With optB88-vdW//r2SCAN+rVV10, we obtain for the reaction [C2H5O]* + Mo(PhEt)2 → [C2H5O]Mo(PhEt)* + PhEt (Mo(PhEt)2 = bis(ethylbenzene)molybdenum) at a full inhibitor layer of ethanol (bound by EtOH → C2H5O* + ½ H2; 6.7 per nm²) on pristine W(110) (in-plane cell area 1.48 nm²) (remark: not checked against measurements; from a constrained structure, not a true saddle; its electronic state is in doubt) an ETS − E(separated reactants) of 4.96 eV and an activation energy from the adsorbed state of 5.91 eV.

With rev-vdW-DF2//r2SCAN+rVV10, we obtain for the reaction O-H* + Mo(C6H6)2 → O-Mo(C6H6)(C6H6·H)* at a full inhibitor layer of (dimethylamino)trimethylsilane (bound by SiMe3(NMe2) + H* → SiC3H9* + C2H7N; 2.8 per nm²), less one molecule per cell, on amorphous SiO2 with 4.1 OH per nm² (1.45 nm² cell) (remark: not checked against measurements; a structure isn't fully relaxed; one patch of a glass that a learned potential made; the slab has a lower form) an ETS − E(separated reactants) of 1.58 eV, a transition-state destabilization by the inhibitor (positive if raised), inhibited minus uninhibited surface at their respective best sites of 1.56 eV and a reaction energy from the separated reactants to the adsorbed products of 0.16 eV.

With ωB97M-V//r2SCAN+rVV10, we obtain for the reaction O-H* + HfCp2Me2 → O-Hf(C5H5)2Me* + CH4 (HfCp2Me2 = bis(cyclopentadienyl)dimethylhafnium) at a full inhibitor layer of bis(dimethylamino)dimethylsilane (bound by SiMe2(NMe2)2 + H* → SiC4H12N* + C2H7N; 1.7 per nm²) on OH-terminated amorphous HfO2 (6.7 OH nm⁻²) (in-plane cell area 1.19 nm²) (remark: not checked against measurements; one patch of a glass that a learned potential made) an ETS − E(separated reactants) of 1.31 eV, an activation energy from the adsorbed state of 2.06 eV, a transition-state destabilization by the inhibitor (positive if raised), inhibited minus uninhibited surface at their respective best sites of 1.64 eV, a reaction energy from the separated reactants to the adsorbed products of -0.75 eV and a net reaction energy with reactants and products at infinite separation of -0.77 eV.

With rev-vdW-DF2//r2SCAN+rVV10, we obtain for the reaction N-H* + Ru(PhEt)(Et-chd) → N-Ru(PhEt)(Et-chd·H)* (Ru(PhEt)(Et-chd) = (1-ethyl-1,4-cyclohexadiene)(ethylbenzene)ruthenium) on amorphous Si3N4 with 4.3 NH2 and 4.3 NH per nm² (1.16 nm² cell) (remark: r2SCAN+rVV10 missed its lab check on barriers; a lower path may exist; its edge-sharing tetrahedra may be unusually reactive; one patch of a glass that a learned potential made; the slab has a lower form) an ETS − E(separated reactants) of 0.82 eV.